r²SCAN run on In-Ga-O in the amorphous phase (In:Ga at. ratio 3:1), Ga atom (neighbours O at 1.88, 1.92, 1.94 and 2.11 Å; H at 1.67 Å; nearest metal In at 3.00 Å; 1.67 Å from the defect) at an O vacancy holding one H (charge -1; as H on metal; the missing O was bonded to 3 In and 1 Ga; nearest metals In at 2.0 Å, Ga at 2.1 Å, In at 2.5 Å, In at 3.3 Å and In at 3.6 Å) (remark: such values missed their lab check; a learned potential made the glass; it may ionize in a larger cell; metals trap two of the electrons, and in HSE06 such forms are almost never as stable as charge +1; includes a lasting rearrangement of the glass) finished: quadrupole coupling C_Q of ⁷¹Ga = -15.9 MHz, field-gradient asymmetry η = 0.75
RPBE ΔSCF on r2SCAN+rVV10 geometries run on clean (110) surface of tungsten, N atom (in C8H23HfN4; bonded to 2 C and Hf) of reacted Hf(NMe2)4 (split into C8H23HfN4 (on W) and H (on W)), surface coverage 0.88 nm⁻² (remark: not checked against measurements; other products may be lower; the hole is probably overscreened in this small cell; a charge-transfer final state, so the main line may lie higher) finished: core-level N 1s binding-energy shift (relative to N bonded to 2 C and Hf in gaseous Hf(NMe2)4, after adding the adsorbate-free surface's work function) = -0.06 eV
r2SCAN+rVV10 run on β-ZrF4(-111) surface, reaction Zr* + 4 F* + 4 CH4(g) → Zr vacancy + Zr(CH3)4(g) + 4 HF(g) at a top Zr atom (originally bonded to 6 F), lateral cell area of 1.80 nm² (remark: this method missed its lab check on which materials etch) finished: overall reaction energy per atom removed = 12.75 eV
B3LYP-D4/C-PCM run on the second transition state in the aqueous cleavage of the Si-Si bond of Si(SiH3)F2-SiH3 (a cluster model of silicon) by HF with HCl, 3 further explicit waters, etchant at 1 mol/L, its parts already together, associative path; at this point: Si-Si breaks and H transfer finished: Si-Si distance (bond to the leaving group) = 3.004 Å, magnitude of the imaginary frequency = 114 cm-1
r2SCAN on r2SCAN+rVV10 geometries run on α-cristobalite SiO2(101) with 4.9 single silanols per nm², In atom (in C5H14InO; bonded to 2 C and O, and to O of the surface) of reacted InMe2(OiPr) (turned into C5H14InO (with H from the slab, on O)), coverage 0.61 per nm² (remark: other products may be lower) finished: Bader charge of In (ground state) = 1.42 e, Bader charge of In (with the core hole, counting its charge) = 1.83 e, adsorbate's gain of Bader electrons with the core hole (which overstates the charge transfer) = 0.14
B3LYP-D4/C-PCM run on second intermediate in the aqueous cleavage of the Ge-Ge bond of GeHF2-GeH3 (a cluster model of germanium) by HF2⁻, 3 further explicit waters, etchant at 1 mol/L, associative path; at this point: adduct finished: Ge-Ge distance (bond to the leaving group) = 2.446 Å
PBE0-D3(BJ)//ωB97X-D3(BJ) run on gas-phase dissociative electron attachment e⁻ + AsCl2(NEtMe) → AsCl2 + NEtMe⁻ (remark: not checked against measurements) finished: thermochemical threshold energy at 0 K = 1.95 eV
r2SCAN+rVV10//rev-vdW-DF2 run on atomic O adlayer on Co/Si-terminated CoSi2(110), simulation cell of 1.21 nm² in the surface plane (remark: not checked against measurements; may be too high, as it was run without spin) finished: mean formation energy per adsorbate (0.8 per nm², against O2(g)) = -3.86 eV, mean formation energy per adsorbate (2.5 per nm², against O2(g)) = -3.84 eV, mean formation energy per adsorbate (4.9 per nm², against O2(g)) = -3.86 eV
transition-state theory on HSE06-D3(BJ)//r2SCAN+rVV10 run on amorphous HfO2 surface bearing 6.7 OH groups per nm², reaction [C2H5S]* + HfCp(NMe2)3 → NMe2* + [C2H5S]Hf(C5H5)(NMe2)2 (HfCp(NMe2)3 = (cyclopentadienyl)tris(dimethylamido)hafnium) at a full inhibitor layer of ethanethiol (bound by EtSH + OH* → C2H5S* + H2O; 3.3 per nm²), supercell area 1.19 nm², p_gas = 10 Pa (remark: not checked against measurements; an unconfirmed saddle; one patch of a glass that a learned potential made; the separated products may be too high; with estimated vibrations) finished: log10 of the net rate per site in s⁻¹, ignoring competing reactions (150 °C) = -9.7, log10 of the net rate per site in s⁻¹, ignoring competing reactions (250 °C) = -8.7, log10 of the net rate per site in s⁻¹, ignoring competing reactions (350 °C) = -8.0
ωB97M-V/C-PCM//B3LYP-D4 run on formation of Si(OH)2(PH2)(SiH3) and H2 from H2O and SiH(OH)(PH2)(SiH3) in aqueous solution, non-ionized species at 1 mol·L⁻¹ in pure water, solvent not modeled explicitly (remark: checked against only a few measurements) finished: Gibbs energy of reaction at 25 °C = -86.7 kJ/mol
HSE run on an O vacancy near the interface of amorphous SiO2 on amorphous InGaZnO4 (model 2), 6.4 Å into the amorphous InGaZnO4 from interface 2, at a site bonded to 2 Ga + 1 In + 1 Zn (remark: one site in one model; shallow levels aren't counted; includes a wider rearrangement of the stack; a lower structure may be missing) finished: stable charge across the gap of amorphous InGaZnO4 = 2 e
transition-state theory with Eckart tunneling on r2SCAN-D4//ωB97X-D3(BJ) run on gas-phase reaction H2O + Si(CH3)(OSiH3)3 → CH4 + Si(OH)(OSiH3)3, second reactant: a molecular model of a methyl; surface modeled: a low-k organosilicate (remark: not checked against measurements) finished: log10 of the rate constant in cm³ molecule⁻¹ s⁻¹ (100 °C, high-pressure limit) = -36.3, log10 of the rate constant in cm³ molecule⁻¹ s⁻¹ (200 °C, high-pressure limit) = -31.7, log10 of the rate constant in cm³ molecule⁻¹ s⁻¹ (300 °C, high-pressure limit) = -28.6, log10 of the rate constant in cm³ molecule⁻¹ s⁻¹ (400 °C, high-pressure limit) = -26.4
scalar-relativistic CCSD(T) run on Y + Pb system (two neutral atoms in free space), zero of energy at infinitely separated atoms, lowest electronic state obtained (remark: not checked against measurements; lacks spin-orbit coupling, which matters here) finished: interaction energy (1.8 Å apart) = 12.65 eV, interaction energy (2 Å apart) = 5.062 eV, interaction energy (2.2 Å apart) = 1.420 eV, interaction energy (2.4 Å apart) = -0.308 eV, interaction energy (2.6 Å apart) = -1.294 eV
LAK ΔSCF on r2SCAN geometries run on amorphous In-Ga-Zn oxide (In:Ga:Zn = 1:3:6), O atom (neighbours Ga at 1.85 Å (which has 3 O), Zn at 1.99 Å (4 O), In at 2.17 Å (5 O); 2.41 Å from the defect) at an O vacancy (charge 0; the missing O was bonded to 1 In, 2 Ga and 1 Zn; nearest metals Ga at 1.7 Å, Ga at 1.7 Å, Zn at 1.8 Å, In at 2.7 Å and Ga at 3.2 Å) (remark: not checked against measurements; a learned potential made the glass) finished: core-level O 1s binding-energy shift (relative to its element's mean in the defect-free film) = -0.03 eV
transition-state theory on optB88-vdW//r2SCAN+rVV10 run on bare ruthenium(0001), reaction RuO4 → RuO3* + O* at a full inhibitor layer of ethanethiol (bound by EtSH → C2H5S* + ½ H2; 6.3 per nm²), less one molecule per cell,, supercell area 1.57 nm², p_gas = 10 Pa (remark: not checked against measurements; an unconfirmed saddle; the inhibitors move aside, over an unknown barrier; with estimated vibrations) finished: log10 of the reverse rate constant in s⁻¹ (250 °C) = 3.6, log10 of the reaction probability per collision (250 °C) = 0.0
scalar-relativistic Hartree-Fock run on Ne + Fe system (two neutral atoms in free space), lowest state found, head-on (180° c.m. scattering), c.m. energies (remark: not checked against measurements) finished: distance of closest approach (at 1 eV) = 2.075 Å, distance of closest approach (at 3 eV) = 1.661 Å, distance of closest approach (at 10 eV) = 1.352 Å, distance of closest approach (at 30 eV) = 1.112 Å, distance of closest approach (at 100 eV) = 0.829 Å, distance of closest approach (at 300 eV) = 0.591 Å
CCSD(T)//PBE0-D3(BJ) run on the gas-phase reaction AlHMe2 + H2O → AlHMe(OH) + CH4 (remark: not checked against measurements; the reactants first form a complex; the barrier from the reactants' complex may be much higher) finished: activation enthalpy at 298 K (one step, from separated reactants) = -8.9 kJ/mol
r2SCAN ΔSCF on r2SCAN+rVV10 geometries run on adsorbate-free Si(100) with buckled Si-Si dimers in a p(2×2) arrangement, Hf atom (in C9H24HfN3; bonded to 3 N, and to Si of the surface) of the adsorbed product of the step Hf(NEtMe)4 → Hf(NEtMe)3* + NEtMe*, surface coverage 0.85 nm⁻² (remark: its lab check passed, but had no case like this; its calibration, in a metal, may not carry over; the product may have lower forms; less sure, as electrons probably drifted into a level that the hole pulls down; less sure for a transition metal in a compound) finished: core-level Hf 4f7/2 binding energy (from the vacuum level of the adsorbate-free surface, calibrated to one measured line) = 20.87 eV
PBEsol on HSE06 geometries run on amorphous InGa3Zn2O8 capped with amorphous HfO2, O vacancy with added F (charge +1; 0.8 Å into the amorphous InGa3Zn2O8 from the interface; nearest its centre are F at 0.0 Å, Ga at 1.9 Å and Zn at 2.0 Å) in a stack (remark: atoms' shifts narrowly missed their lab check; one small model of the interface; includes a wider rearrangement of the stack) finished: initial-state Ga 2p binding-energy shift caused by the defect (one atom 1.9 Å from the defect's centre) = 0.63 eV, initial-state Zn 2p binding-energy shift caused by the defect (one atom 2.0 Å from the defect's centre) = 0.36 eV, initial-state Hf 4f binding-energy shift caused by the defect (one atom 2.6 Å from the defect's centre) = 0.32 eV, initial-state O 1s binding-energy shift caused by the defect (one atom 2.6 Å from the defect's centre) = 0.28 eV, initial-state O 1s binding-energy shift caused by the defect (one atom 2.8 Å from the defect's centre, the lower in value of 2 sorts there) = 0.13 eV, initial-state O 1s binding-energy shift caused by the defect (one atom 2.8 Å from the defect's centre, the higher in value of 2 sorts there) = 0.30 eV
r²SCAN run on Ir (No. 225), free-standing 0.67 nm thick (111) film, number of atomic layers N = 3 (remark: not checked against measurements) finished: excess energy over the bulk crystal (0 K) = 0.672 eV/atom, excess energy per nominal surface area (0 K) = 2.51 J/m²
GGA-PBEsol run on alpha-Al2O3 (No. 167), diffusion of interstitial S, path: the lowest for long-range travel, charge +2 (remark: a rival form or path lies close; not checked against measurements) finished: migration volume (positive if pressure raises the barrier) = 2.9 Å³, slope of the migration barrier with tensile biaxial strain in the (001) plane = -36 meV/%, slope of the migration barrier with tensile strain under uniaxial stress along [100] (minimum over orientations) = -85 meV/%, slope of the migration barrier with tensile strain under uniaxial stress along [100] (maximum over orientations) = 87 meV/%
HSE06 on r2SCAN geometries run on Ge (Fd-3m) with P on 1.56% of the Ge sites (6.8×10²⁰ cm⁻³), periodic array of neutral dopants, at the undoped r2SCAN lattice, no spin-orbit coupling, conduction band edge taken at L (remark: this method missed its lab check; the sampled k-points may miss some valleys) finished: Fermi level above the valence band edge = 1.063 eV, rise of the absorption edge = 0.389 eV, optical effective mass of the electrons = 0.172 m_e, unscreened plasma energy = 2.34 eV
r²SCAN run on Nb at the Mo(110)/α-quartz SiO2(0001) coincidence interface with O-terminated SiO2, solute on the most compressed Mo site, one per 1.19 nm², 17:6 cell match, 4.7° rotation, SiO2 strain -0.9% and -4.3% (remark: not checked against measurements; an idealized interface, with no sites tried inside the SiO2; the partner has distorted) finished: segregation energy from a substitutional site in bulk Mo (negative if bound) = -0.65 eV
r2SCAN+rVV10 run on Ti/C co-substituted wurtzite Al0.67Sc0.33N (8.33% of cation sites Ti, 8.33% of anion sites C), stress-free, Al28Sc16Ti4C4N44 SQS supercell, one configuration, monodomain (remark: this method missed its lab check) finished: piezoelectric constant d33 = 32.0 pm/V, piezoelectric constant d31 = -11.1 pm/V, piezoelectric constant d15 = -1.7 pm/V, piezoelectric constant d33,f of a clamped film (along c) = 15.73 pm/V
harmonic transition-state theory on RPBE//rev-vdW-DF2 run on reaction (Cp)* → cyclo[CCHCHCHCH]* + H* on Rh(111) precovered with 9.9 O per nm², simulation cell of 1.01 nm² in the surface plane (remark: the layer rearranges into a higher form than its reference, and a lower one may exist; the search may have missed a lower arrangement of the layer) finished: log10 of the forward rate constant in s⁻¹ (200 °C) = 0.6, log10 of the forward rate constant in s⁻¹ (300 °C) = 3.0, log10 of the forward rate constant in s⁻¹ (400 °C) = 4.6, log10 of the backward rate constant in s⁻¹ (300 °C, per site at unit coverages) = 11.8
r2SCAN+rVV10 run on acetic acid/Cu(111) adsorption system with a clean substrate surface, molecularly adsorbed at 1.14 per nm² finished: net Bader charge on the adsorbate = -0.04 e, work function change on adsorption = -1.09 eV
B2GP-PLYP-D3(BJ)//ωB97X-D3(BJ) run on gaseous SiH3(OCH2CF3), name: (2,2,2-trifluoroethoxy)silane (remark: not checked against measurements) finished: vertical ionization energy = 11.30 eV, adiabatic ionization energy (the cation is in loosely held pieces) = 10.28 eV
HSE06 on r2SCAN geometries run on Ga2O3 in the amorphous state, Ga atom (bonded to 4 O; 3.69 Å from the defect) at an O vacancy holding one H (charge +1; as H on metal; the missing O was bonded to 3 Ga; nearest metals Ga at 1.8 Å, Ga at 2.0 Å, Ga at 2.3 Å, Ga at 3.1 Å and Ga at 3.2 Å) (remark: such values missed their lab check; a learned potential made the glass) finished: quadrupole coupling C_Q of ⁷¹Ga = -17.1 MHz
PBEsol on r2SCAN+rVV10 geometries run on M-phase (P21/c) Hf0.5Zr0.5O2 (011) film with 4 layers of metal ions and vacuum on both sides, Hf and Zr ordered on alternating planes, unpassivated (remark: not checked against measurements) finished: surface energy (mean of both faces) = 1.49 J/m2, energy relative to the bulk monoclinic (P21/c) phase = 875.1 meV per cation, magnitude of the difference between its faces' vacuum levels = 0.00 eV
r2SCAN+rVV10 run on H/Al(110) with 6.7 H atoms nm⁻² adsorbed on the originally clean surface, reaction 1/2 H2(g) → H(surface), lateral cell area of 0.90 nm² (remark: this method missed its lab check; a rebuilt layer, which a real surface needn't reach) finished: mean reaction energy (from zero up to this coverage) = -0.03 eV, mean reaction energy (from 4.4 per nm² up to this coverage) = -0.10 eV
scalar-relativistic PBE0 run on Na + I system (two neutral atoms in free space), lowest state found, head-on (180° c.m. scattering), c.m. energies (remark: not checked against measurements) finished: distance of closest approach (at 1000 eV) = 0.520 Å, distance of closest approach (at 3000 eV) = 0.3478 Å
CCSD(T)//ωB97X-D3(BJ) run on gas-phase dissociative electron attachment e⁻ + WO2Me → W(O)Me + O⁻ (remark: not checked against measurements; some of this molecule's thresholds have a large triples correction) finished: thermochemical threshold energy at 0 K = 6.06 eV